Computed values

Formula  Symmetry  Case  Theory  Remark  Result
Zn2Ag5Ba  Immm, No. 71  (010) facet, 11.4 Å film  r²SCAN+rVV10  doubtful: it includes the strain energy of another functional's geometry  surface energy 1.0 J/m²
CuPd2Sc3  P-3m1, No. 164  -  MACE-MPA-0 (machine-learned potential)  -  lowest optical phonon at the zone centre (negative if imaginary) 54.34 cm⁻¹
ZrIn2Cl6  C2/m, No. 12  (001) facet, 11.5 Å film  DFT-HSE06  -  computed smallest direct gap 3.690 eV
stannite copper cadmium tin sulphide  -  substitutional Ag impurity at the Cu site, 1 in 8  DFT-r2SCAN  -  lattice constant a 5.617 Å; lattice constant c 10.95 Å; mean distance from the doped site to its 4 nearest neighbours 2.513 Å; change in volume per atom 1.807 %
Sn2SiGeN4  Cm, No. 8  -  r²SCAN+D3(BJ)  -  static dielectric constant 25
cubic Laves phase Cr2Ta  -  substitutional Cd impurity at the Ta site, 1 in 8  r²SCAN+SOC  -  density of states within about 0.4 eV of the Fermi level 0.754 states/eV per atom
Fe3Ir  -  (100) film, about 8 Å thick ({0001} on the underlying hexagonal axes)  DFT-PBEsol  doubtful  magnetic moment 0.4 μB per atom
CrCaP2O7  P-1, No. 2  neutral antisite Ca on the Cr sublattice, 44-atom cell  DSH  not the ground state  computed widest gap near the Fermi level 6.854 eV; computed gap between filled and empty levels 6.854 eV; net spin moment of the cell 12 μB; largest spin moment on one atom 3.404 μB